Calculated properties

Task: estimate the HSE06 + SOC result for the Al0.0625Ga0.9375N/Al0.9375Ga0.0625N heterojunction (substrate: AlN(0001)).
Answer: electron barrier from the first layer into the second 1.215 eV, calculated first layer's gap 3.453 eV and calculated second layer's gap 5.474 eV

Task: estimate the HSE06 + SOC result for the Al0.8125Ga0.1875N/In0.3125Al0.4375Ga0.25N heterojunction (substrate: GaN(0001)).
Answer: electron barrier from the first layer into the second -1.366 eV, calculated first layer's gap 4.669 eV and calculated second layer's gap 2.752 eV